Calculated properties

Q: What does r2SCAN+D3(BJ) give for substitutional Ge on the S site (Ge_S) (site 1 of 3) in 6H-zinc sulfide (1 out of 24)?
A: The ΔE_sub is 4.63 eV.

Q: What does r2SCAN give for substitutional N on the O site (N_O) (6-fold site) in tetragonal Cl1 La1 Nb2 O7 Rb2 [#123] (x_N = 14.3%) (remark: doubtful: differences from other cells or methods may come from unequal k-meshes, smearings or other settings)?
A: The largest local spin magnetic moment μ_spin is 0.817 μB.

Task: estimate the r2SCAN result for substitutional Fe on the Nb site (Fe_Nb) in a sheet of niobium ditelluride (1 out of 12) (remark: doubtful: the moment doesn't fit the electron count, so bands are partly filled on this k-mesh).
Answer: calculated energy separation between the highest filled and lowest empty states 0.088 eV

Q: What does r2SCAN give for TaIrCu3Ni [R3m]?
A: The formation energy is -0.18 eV atom⁻¹.

Q: What does HISS give for a slab model of the (10-10) surface of Co1 Cu1 Ru1 (t ≈ 9 Å, outermost Cu atoms replaced with Ni)?
A: The calculated energy band gap is 0.00 eV.

Q: What does r2SCAN give for a slab model of the (11-20) surface of Ni1 Pd1 (t ≈ 8 Å, outermost Pd atoms replaced with Ru)?
A: The density of electronic states g(E) within roughly 0.2 eV on either side of the Fermi level is 0.841 states/eV per atom, the spin polarization near the Fermi level is -68.77 % and the largest local spin magnetic moment μ_spin is 2.345 μB.

Task: estimate the r2SCAN result for triclinic Cd1 Hg1 Mg3 Se1 Te4 [#1].
Answer: K0 41 GPa

Q: What does HSE06 give for Mg3ZnCd2S4Se2 [P1]?
A: The formation energy is -1.16 eV atom⁻¹.

Q: What does r2SCAN give for a neutral Al-on-Rh antisite (Al_Rh) (14-fold site) in rhombohedral Al1 Ga2 Rh4 Y1 [#166] (supercell size: 32 atoms)?
A: The average outward displacement of the defect's nearest neighbors is 0.000 Å and the greatest distance moved by any host atom is 0.476 Å.

Task: estimate the PBEsol result for the (110) surface of RhPSe [P213] (8.2 Å film).
Answer: surface energy σ 1.94 J/m²

Q: What does r2SCAN+SOC give for monoclinic Cl1 N2 Sr2 [#15] (remark: doubtful: it includes the strain energy of another functional's geometry)?
A: The formation energy is -1.38 eV atom⁻¹.

Task: estimate the PBEsol+D3 result for substitutional Br on the S site (Br_S) (2-fold site) in orthorhombic As1 S3 Sb1 [#62] (1 out of 24).
Answer: calculated widest DOS gap near the Fermi level EF 0.823 eV and calculated energy separation between the highest filled and lowest empty states 0.000 eV
When As1 S3 Sb1 (amorphous) is measured, the optical gap is 1.93 eV (film, 298 K, indirect allowed Tauc fit, as-prepared, optical transmission).